Task: estimate the PBEsol on r²SCAN geometries result for La diffusing by the vacancy mechanism in Al₃Sc (space group Pm3̄m, no. 221) (on the Al sublattice, in a pair with one Al vacancy) (remark: not checked against measurements; activation energies built on it missed their lab check).
Answer: migration barrier in all three dimensions 2.25 eV and maximum saddle-point energy of the dopant-moving jumps, with the lowest dopant–vacancy pair as zero 2.28 eV

Task: estimate the HSE06 on r²SCAN geometries result for an O atom (bonded to 2 Ga and 1 Zn; 3.85 Å from the defect) at interstitial H (charge +1; as a hydroxyl; nearest metals Zn at 2.4 Å, Ga at 2.4 Å, In at 2.7 Å, Zn at 3.1 Å and In at 3.1 Å) in amorphous In-Ga-Zn oxide (In:Ga:Zn = 1:3:2) (remark: such values missed their lab check; a learned potential made the glass).
Answer: ¹⁷O QCC (C_Q) 5.60 MHz

Task: estimate the scalar-relativistic r²SCAN result for an isolated system of one neutral vanadium atom and one neutral indium atom (lowest-lying state found, unrestricted orbitals).
Answer: difference between the numbers of majority- and minority-spin electrons at 0.25 Å 2, difference between the numbers of majority- and minority-spin electrons at 0.3 Å 2, difference between the numbers of majority- and minority-spin electrons at 0.35 Å 2, difference between the numbers of majority- and minority-spin electrons at 0.4 Å 2, difference between the numbers of majority- and minority-spin electrons at 0.45 Å 2 and difference between the numbers of majority- and minority-spin electrons at 0.5 Å 4

Task: estimate the ωB97M-V/SMD//B3LYP-D4 result for the aqueous oxidation of the Si-H bond of Si(NH2)3-H (a cluster model of hydrogen-rich nitride or polysilazane) by H2O2 (3 extra explicit H2O, [etchant] = 1 M, multistep oxidation pathway) (remark: this method missed its lab check; probably overstates the barrier, as another protonated group would leave first).
Answer: Gibbs free energy barrier at 25 °C (largest rise from the reactants or any preceding minimum) 65.8 kJ mol⁻¹ and base-10 logarithm of the per-bond Eyring rate in s⁻¹ at 25 °C and an etchant concentration of 1 mol L⁻¹ 1.3

Q: What does DFT-PBEsol give for the band of the rock of CH3 bonded to C (mixed with the skeletal bend at N bonded to two C and Hf; skeletal bend at Hf bonded to three N and O; the 3rd highest in wavenumber of 3 such; one mode per cell) at the reacting site after the step O-H* + Hf(NEtMe)4 → O-Hf(NEtMe)3* + HNEtMe on 2×1-reconstructed (100) face of silicon with each row consisting of identically oriented OH–Si–Si–H dimers (cell area 1.2 nm²) (remark: not checked against measurements; the product may have lower forms; rough, from few k-points)?
A: The absolute IR intensity A per cell (E ∥ surface, both directions summed) is 25 km/mol.

Q: What does rev-vdW-DF2 give for the reaction MoF5* + SiI3* → MoF4* + SiFI3* on Si-terminated tetragonal MoSi2(112) (remark: this method missed its lab check; only an estimate, as no saddle converged)?
A: The ΔE‡ from the separately adsorbed reactants is 2.64 eV.

Q: What does HSE06 (partly with r²SCAN force constants) + T-matrix and Boltzmann transport give for Be on Zn's site in wurtzite ZnO (space group P63mc) (neutral, 1e20 defects/cm³) (remark: the same calculation in r2SCAN missed its lab check; the longest shear waves are probably too slow)?
A: The mean defect scattering rate of 0.5 THz phonons is 0.033 ns⁻¹ and the mean defect scattering rate of 1 THz phonons is 0.39 ns⁻¹.

Task: estimate the DFT-r2SCAN result for oxygen interstitial near the heterointerface of an amorphous Al₂O₃ film on amorphous InGaZnO₄ (within amorphous InGaZnO₄, 2.3 Å off interface 1, attached to 2 O in charge state q = +2, to 2 Ga and 1 Zn in charge state q = -2, electron chemical potential at the VBM of a-InGaZnO₄, O₂ molecules as reference) (remark: one site in one model; the defect moves or rebonds away from this site; not converged with the cell's size; not checked against measurements).
Answer: formation energy (q = -1) 1.32 eV

Q: What does optB88-vdW//r²SCAN+rVV10 give for the reaction FC6H4NH2 → C6H5FN* + H* (by C-H scission) on clean Ru(0001) (1.01 nm² supercell) (remark: not checked against measurements)?
A: The energy change of reaction from isolated reactants to adsorbed products is -2.28 eV.

Task: estimate the HSE06 ΔSCF on r²SCAN geometries result for an O atom (of a hydroxyl; neighbours Ga at 2.02 Å (which has 5 O), Zn at 2.19 Å (5 O), In at 2.34 Å (4 O); H at 0.973 Å; 0.97 Å from the defect) at interstitial H (charge -1; as a hydroxyl; nearest metals Zn at 2.6 Å, Ga at 2.6 Å, In at 2.8 Å, Ga at 2.9 Å and Zn at 3.3 Å) in amorphous mixed oxide of indium, gallium and zinc in the atomic proportions 3:2:1 (remark: a learned potential made the glass; metals trap two of the electrons, and in HSE06 such forms are almost never as stable as charge +1; includes a lasting rearrangement of the glass; without the cell's charged background, about 0.2 eV higher per unit of positive charge).
Answer: XPS chemical shift ΔEb of the O 1s level relative to its mean in the defect-free film 1.00 eV

Task: estimate the DFT (LDA) result for a 4-layer stack of MoS2 in AbA BcB AbA BcB stacking (sites lettered from the bottom, anions in capitals, in an applied vertical field D/ε0, positive upward, atoms held fixed, steps are vacuum above minus below, without the applied field's own drop) (remark: not checked against measurements).
Answer: potential step under an external out-of-plane electric field of 2 V/nm 4082.7 mV

Task: estimate the DFT-r2SCAN result for Sn interstitial in a-Si₃N₄ (q = +2, ensemble mean over amorphous models, lowest-energy site in each) (remark: a learned potential made the glass; the guest binds to a flaw of the glass in some cells).
Answer: QB(Sn) 1.27 e and total spin magnetic moment 0 Bohr magnetons

Task: estimate the r²SCAN+rVV10 result for freestanding 1T-HfS₂ monolayer with one K adatom (remark: depends on the cell's size; not checked against measurements).
Answer: binding energy of the free neutral atom to the sheet (positive if bound) 2.88 eV

Q: What does a collision-limit estimate on ωB97M(2)//PBE0-D3(BJ) give for the gas-phase reaction [LaPh3]2 → 2 LaPh3 (remark: not checked against measurements)?
A: The upper limit of log10 k∞ (k∞ in s⁻¹) at 200 °C is -10.4, the upper limit of log10 k∞ (k∞ in s⁻¹) at 300 °C is -4.6 and the upper limit of log10 k∞ (k∞ in s⁻¹) at 400 °C is -0.6.

Task: estimate the DFT-r2SCAN result for an O atom (bonded to 4 In; 3.11 Å from the defect) at an O vacancy holding one H (charge +1; as H on metal; the missing O was bonded to 4 In; nearest metals In at 2.1 Å, In at 2.2 Å, In at 2.3 Å, In at 2.6 Å and In at 3.5 Å) in amorphous In-Ga-Zn oxide (In:Ga:Zn = 10:1:1) (remark: such values missed their lab check; a learned potential made the glass).
Answer: ¹⁷O QCC (C_Q) -2.47 MHz and EFG asymmetry parameter η 0.67

Q: What does ωB97M(2)//PBE0-D3(BJ) give for the gas-phase reaction Mn(EtCp)2 + HF → Mn(EtCp)F + EtCpH (remark: not checked against measurements; a ground state's spin is unsure; the products need a change of spin; the barrier from the reactants' complex may be much higher)?
A: The one-step activation enthalpy at 298 K relative to the separated reactants is 150.5 kJ mol⁻¹.

Task: estimate the LC-ωPBE-D3(BJ)/SMD//B3LYP-D4 with no outer waters result for the aqueous equilibrium [Cu(C3H4N2)(H2O)2]⁺ + C3H4N2 ⇌ [Cu(C3H4N2)2]⁺ + 2 H2O (ligand, in any protonation state: imidazole) (remark: the same calculation in ωB97M-V/SMD missed its lab check; the method's mean absolute error on like measurements is 8.8 log units).
Answer: log K for binding at 25 °C 9.1

Task: estimate the r²SCAN-D4//ωB97X-D3(BJ) result for the gas-phase dissociation IrF2(OH) → IrF(OH) + F (remark: not checked against measurements).
Answer: bond dissociation energy at 0 K 3.68 eV

Q: What does B3LYP-D4/C-PCM give for the first transition state in the aqueous cleavage of the Si-N bond of Si(NHSiH3)2(OH)-NHSiH3 (a cluster model of silicon nitride) by water (helped by NH4⁺) (3 further explicit waters, etchant at 1 mol/L, associative path; at this point: Si-O forms and H transfer)?
A: The interatomic distance r(Si-N) for the bond to the departing group is 1.710 Å, the unsigned wavenumber of the imaginary mode is 86 cm-1, the bond-forming Si–O distance is 2.357 Å and the angle θ between the incipient bond and the bond to the leaving group (LG) is 86 °.

Q: What does DD-PBE0 + transition-state theory with r²SCAN prefactors give for H interstitial defect in a low-density amorphous InGaZnO₄ network (5.53 g cm⁻³) (168-atom cell, configuration 7) (remark: a learned potential made the glass; the activation energy is too high, to judge by measurements)?
A: The defect diffusivity at 100 °C in charge state +1, as log10(D in cm²/s) is -17.4, the defect diffusivity at 200 °C in charge state +1, as log10(D in cm²/s) is -14.0, the defect diffusivity at 300 °C in charge state +1, as log10(D in cm²/s) is -11.8 and the defect diffusivity at 400 °C in charge state +1, as log10(D in cm²/s) is -10.2.

Q: What does transition-state theory on RPBE//r²SCAN+rVV10 give for the ligand transfer Cl* + Al(CH3)3 → CH3* + AlCl(CH3)2, which hands CH3 to a top Cu atom (originally bonded to 4 Cl) on CuCl₂ (001) (1.67 nm² surface cell) (remark: r2SCAN+rVV10 missed its lab check on barriers; a higher saddle may lie on the way; a lower magnetic state may exist; a lower path may exist; a spin crossing wasn't calculated; its electronic state is in doubt)?
A: The base-10 logarithm of the forward rate per unoccupied site in s⁻¹, from the gas at 1 Torr, 150 °C is -10.0, the base-10 logarithm of the forward rate per unoccupied site in s⁻¹, from the gas at 1 Torr, 250 °C is -8.0 and the base-10 logarithm of the forward rate per unoccupied site in s⁻¹, from the gas at 1 Torr, 350 °C is -6.6.

Q: What does r²SCAN + Boltzmann transport with a constant mean free path give for La₃Pd₄Zn₄ (space group Immm, no. 71) (relaxed using the r2SCAN functional, a the shortest axis and c the longest) (remark: this method missed its lab check; the bands' parts of the mean Hall coefficient nearly cancel, so unequal scattering could change even its sign)?
A: The Hall carrier concentration nH at 295 K (from the magnitude of the mean RH) is 4.14 ×10²² cm⁻³ and the μH/λ at 295 K (mean free path λ in nm) is 0.851 cm² V⁻¹ s⁻¹.

Task: estimate the r²SCAN on r²SCAN+rVV10 geometries result for a Cl atom (in Cl3OW; bonded to W) of reacted WOCl4 (split into Cl3OW (on Ir) and Cl (on Ir)) on clean Ir(111) (areal coverage of 0.98 per square nanometer) (remark: other products may be lower; a charge-transfer final state, so the main line may lie higher).
Answer: net Bader charge of the core-ionized chlorine atom, core-hole charge included 0.04 e and number of electrons gained by the adsorbate on core-hole formation from Bader analysis, which overestimates the charge transfer 0.82

Task: estimate the B3LYP-D4/C-PCM result for the intermediate in the aqueous oxidation of the Si-H bond of Si(GeH3)2(OH)-H (a cluster model of SiGe) by HO2⁻ (3 further explicit waters, etchant at 1 mol/L, multistep oxidation; at this point: adduct).
Answer: interatomic distance r(Si-H) for the bond to the departing group 1.497 Å

Q: What does RPBE//rev-vdW-DF2 give for Mo(N(CH₃)₂)2 on Si-terminated Mo₅Si₃(110) (remark: the same calculation in rev-vdW-DF2 missed its lab check)?
A: The ΔEf [Mo(s), CH₄(g), NH₃(g), H₂(g) reference] is 4.98 eV.

Task: estimate the DFT-r2SCAN result for nitrogen-doped SiGe (F-43m) with a dopant concentration of 7.3×10²⁰ atoms/cm³ (3.12% of the germanium replaced) (neutral dopants periodically arranged in the ordered alloy, cell fixed to the undoped r2SCAN one, site point group 3m, spin-orbit interaction omitted) (remark: not checked against measurements; the conduction band edge is ill-defined).
Answer: doping-induced shift ΔE of the lowest sublevel of the split CB edge for minority-spin electrons -0.186 eV, minority-spin spectral weight of the lowest CBM sublevel 38 %, ΔE_CBM (doped − undoped, 2nd-lowest sublevel, minority spin) 0.071 eV, minority-spin spectral weight of the second-lowest level of the split conduction band edge 23 %, shift on doping of the third-lowest level into which the conduction band edge splits (minority spin) 0.189 eV and spectral weight of the third-lowest level into which the conduction band edge splits (minority spin) 32 %

Task: estimate the r²SCAN+rVV10 result for one Ar atom in amorphous SiN:H containing 20 at.% hydrogen (modeled as Si₄₄N₆₂H₂₆) (TS, bottleneck of a single cell, ring of 6 Si + 6 N, center 1.03 Å from nearest unperturbed host atom, min. contact Ar–H 2.16 Å) (remark: the glass is a bond-switching model).
Answer: guest harm. vib. freq. (highest, glass fixed) 320 cm-1 and 2nd highest harmonic normal-mode frequency of the gas species with the glass network fixed 260 cm-1

Task: estimate the DD-r²SCAN + one-dimensional multiphonon theory with HSE06 coupling result for Mo at an interstitial site (Moᵢ) in wurtzite GaN (space group P6₃mc, no. 186) (spin magnetic moments of 0 and 1 μB in charge states +4 and +3, respectively, metastable in charge state +3) (remark: a lower electronic state was found; from an extrapolated curve; other routes probably dominate; such values missed their lab check badly, and real capture can be far faster).
Answer: direct multiphonon-emission cross section for conduction-band electron capture at 300 K, q = +4 1e-20 cm²

Task: estimate the CCSD(T)//PBE0-D3(BJ) result for the gas-phase reaction MgH2 + NH3 → MgH(NH2) + H2 (remark: not checked against measurements; the barrier from the reactants' complex may be much higher).
Answer: one-step activation enthalpy at 298 K relative to the separated reactants 11.3 kJ mol⁻¹

Task: estimate the PBEsol ΔSCF on r²SCAN+rVV10 geometries result for a Ga atom (bonded to 3 C, and to O of the surface) of intact adsorbed GaEt3 on α-cristobalite SiO2(101) with 4.9 single silanols per nm² (coverage 0.61 per nm²) (remark: not checked against measurements).
Answer: core-level Ga 2p3/2 binding-energy shift (relative to Ga bonded to 3 C in gaseous GaEt3) -1.16 eV

Task: estimate the RPBE//rev-vdW-DF2 result for the reaction CHOH* → CH* + OH* on N-terminated ε-TaN(10-11).
Answer: reaction barrier measured from the adsorbed reactant 0.01 eV

Q: What does optB88-vdW//rev-vdW-DF2 give for the reaction Co(tmeda)(CH3)Cl* → Co(tmeda)Cl* + CH3* on Al/Co-terminated CoAl(110) (tmeda: tetramethylethylenediamine) (remark: this method puts whole depositions too far uphill)?
A: The reaction energy at infinite separation of the adsorbed species is -0.87 eV.